First-principles data

formula	system	method	remark	result
the gas-phase dissociative ionization e⁻ + MgCl(OiPr) → MgCl + OiPr⁺ (rearranged) + 2 e⁻	-	B2GP-PLYP-D3(BJ)//ωB97X-D3(BJ)	not checked against measurements	minimum energy thermochemically required for the reaction at 0 K 9.70 eV
CHNH* fragmentation step giving CH* + NH* on a CoSi2(110) slab with an Co/Si mixed termination	-	optB88-vdW//rev-vdW-DF2	the same calculation in rev-vdW-DF2 missed its lab check	activation energy from the adsorbed reactant 1.03 eV
vacancy on the hcp Ru(10-12) surface	bulk-truncated surface, most stable termination	RPBE + transition-state theory with r²SCAN vibrations	the same calculation in r2SCAN missed its lab check on pure metals' adatoms	log10 of the surface-defect hopping diffusivity in cm²/s at 300 °C, transverse to [010] -18.6; log10 of the surface mass-transport diffusion coefficient δD across [010] in cm³/s at 100 °C -46.2; log10 of the surface mass-transport diffusion coefficient δD across [010] in cm³/s at 300 °C -32.9; log10 of the surface mass-transport diffusion coefficient δD across [010] in cm³/s at 400 °C -29.2
the gas-phase dissociative electron attachment e⁻ + Te(OH)(OEt) → Te(OH)⁻ + OEt	-	B2GP-PLYP-D3(BJ)//ωB97X-D3(BJ)	not checked against measurements; a structure keeps a stray imaginary mode	minimum energy thermochemically required for the reaction at 0 K 0.64 eV